First-principles data

HSE03 gives hexagonal BiBa3Na3P2 (space group P-6) (remark: doubtful: it includes the strain energy of another functional's geometry) a formation energy referenced to the P-62m phases of NaBaP and NaBaBi of 27.56 meV atom⁻¹.